## SnB2O3F2 (P31m)
r2SCAN+rVV10 for the defects, against the other code's G0W0 band edges results
p-type limit of E_F − E_V(G0W0): 2.23 eV
n-type dopability limit E_C − E_F (E_C from one-shot GW): 2.65 eV

## SrGeO3 (strontium metagermanate) (P-1, no. 2)
r2SCAN for the defects, against the other code's G0W0 band edges results
p-type limit of E_F − E_V(G0W0): 2.06 eV
n-type dopability limit E_C − E_F (E_C from one-shot GW): 0.86 eV